Computed values

the gas-phase ligand exchange InF3 + SnCl4 → InClF2 + SnCl3F | ωB97X-D3(BJ) | length of the newly formed In–Cl bond in the first product 2.27 Å | Mayer bond order of the first product's new indium–chlorine bond 1.09 | In Hirshfeld charge (first product) 0.87 e | Sn-F bond length in the second product (bond formed by the reaction) 1.89 Å | Mayer bond order of the second product's new tin–fluorine bond 0.87 | Sn Hirshfeld charge (product 2) 0.65 e